{"compound": "aqueous conversion of [Ta(O2)(OH)4(H2O)]⁻ (distorted pentagonal bipyramidal, singlet, ligand bound by 2 O) to [Ta(O2)(OH)4]⁻ (trigonal prismatic, singlet, ligand bound by 2 O)", "system": "balanced by liquid water; ligand, in any protonation state: peroxide", "method": "r2SCAN-D4/SMD//B3LYP-D4 with no outer waters", "remark": "not checked against measurements", "standard Gibbs energy change at 25 °C [kJ/mol]": -3.7}
{"compound": "IGZO (InGaZnO4)", "space_group": "P2/m", "system": "Tc substituting for Ga, ordered cations, spin moment of 3 μB in the +1 charge state and 4 μB in the 0 charge state", "method": "DD-r2SCAN + one-dimensional multiphonon theory with HSE06 coupling", "remark": "other routes probably dominate; such values missed their lab check badly, and real capture can be far faster", "direct multiphonon capture cross-section at 300 K (electron capture at charge +1) [cm²]": 6e-14}
{"compound": "gaseous Si(nPr)Cl", "system": "name: chloro(propyl)silicon", "method": "binary-encounter-Bethe (BEB) theory on Hartree-Fock orbitals with an ωB97M-V threshold", "remark": "not checked against measurements", "total electron-impact ionization cross section at 10 eV [Å²]": 0.350, "total electron-impact ionization cross section at 12 eV [Å²]": 0.847, "total electron-impact ionization cross section at 15 eV [Å²]": 2.33, "total electron-impact ionization cross section at 20 eV [Å²]": 5.69, "total electron-impact ionization cross section at 30 eV [Å²]": 10.4, "total electron-impact ionization cross section at 50 eV [Å²]": 14.0}
{"compound": "β-Si3N4", "system": "Rh on the Si site (Rh_Si), charge +1, atom: Si with 4 N at 1.71 to 1.75 Å, 2.9 Å from the defect", "method": "r2SCAN ΔSCF", "remark": "such values missed their lab check; the frozen core may make Si's shifts 10 to 20% too large", "core-level Si 2p binding-energy shift (relative to the perfect crystal) [eV]": 0.64, "initial-state part of the Si 2p shift (relative to the perfect crystal) [eV]": 0.74, "final-state (screening) part of the Si 2p shift (relative to the perfect crystal) [eV]": -0.10}
{"compound": "the reaction Ti(CH3CH(CH3)O)4* → Ti(CH3CH(CH3)O)3* + CH3CH(CH3)O* on Si-terminated C54-TiSi2(111)", "method": "harmonic transition-state theory on r2SCAN+rVV10//rev-vdW-DF2", "remark": "the same calculation in rev-vdW-DF2 missed its lab check on barriers", "log10 of the forward rate constant in s⁻¹ (200 °C)": -1.7, "log10 of the forward rate constant in s⁻¹ (300 °C)": 0.9, "log10 of the forward rate constant in s⁻¹ (400 °C)": 2.7, "log10 of the backward rate constant in s⁻¹ (300 °C, per site at unit coverages)": -1.8, "log10 of the reaction probability per collision from the gas (300 °C)": -3.4}
{"compound": "Si(111) slab with every first-layer Si singly terminated by H", "system": "O atom (in Cl2HMoO2; bonded to Mo) of reacted MoO2Cl2 (split into Cl2MoO (on H and Si) and O (on Si)), 0.87 nm⁻² coverage", "method": "r2SCAN ΔSCF on r2SCAN+rVV10 geometries", "remark": "not checked against measurements; other products may be lower; less sure, as electrons probably drifted into a level that the hole pulls down", "core-level O 1s binding-energy shift (relative to O bonded to Mo in gaseous MoO2Cl2) [eV]": -2.70, "final-state (screening) part of the O 1s shift (relative to O bonded to Mo in gaseous MoO2Cl2) [eV]": -2.02}
{"compound": "CH3CH2NHCH3 adsorbate on Ni(111)", "method": "optB88-vdW//rev-vdW-DF2", "remark": "the same calculation in rev-vdW-DF2 missed its lab check", "adsorption energy (negative if bound) [eV]": -1.29, "formation energy (against CH4(g), NH3(g) and H2(g)) [eV]": 1.14}
{"compound": "gas-phase reaction HfMe4 + H2S → HfMe3(SH) + CH4", "method": "CCSD(T)//PBE0-D3(BJ)", "remark": "not checked against measurements; a structure keeps a stray imaginary mode", "reaction enthalpy at 298 K [kJ/mol]": -143.3}
{"compound": "lone magnesium adatom on suspended monolayer graphene with a subnanometre pore of one missing C6 ring, its 6 rim atoms replaced by nitrogen", "system": "adsorption configuration, supercell of 66 atoms excluding the adatom", "method": "r2SCAN+rVV10", "work function (on the atom's side) [eV]": 3.92}
{"compound": "polar orthorhombic (Pca21) ZrO2 with Sr on 6.25% of the cation sites and Mo on 6.25% of the cation sites", "system": "stress-free, one quasi-random Zr28Sr2Mo2O64 cell, single domain, axis 1 the long one and 3 along the polarization as counted from fluorite", "method": "DFT-PBEsol", "remark": "not checked against measurements; functionals disagree widely", "piezoelectric constant e33 [C/m²]": -2.32}
{"compound": "reaction Mo(CH3)Cp2Cl* + H* → MoCp2Cl* + CH4* on Mo(110)", "method": "rev-vdW-DF2", "remark": "this method puts whole depositions too far uphill", "reaction energy (each species adsorbed separately) [eV]": 0.42}
{"compound": "dried a-SiO2 with strained, exposed Si atoms and 1.4 free OH groups per nm²", "system": "C atom (in C6H10; bonded to 2 C, and to Si of the surface) of reacted 3-hexyne (inserted into a surface Si-O bond), 0.69 nm⁻² coverage", "method": "r2SCAN ΔSCF on r2SCAN+rVV10 geometries", "remark": "its lab check passed, but had no case like this; one small patch, and a learned potential made the glass; the surface is metastable, as it has a lower form; other products may be lower", "core-level C 1s binding energy (from the vacuum level of the adsorbate-free surface, calibrated to one measured line) [eV]": 289.28}